KNaTl2Cl8 (I-4) by DFT (r2SCAN) -> enthalpy of mixing ΔH_mix from the I41/a end members KTlCl4 and NaTlCl4 5.484 meV per atom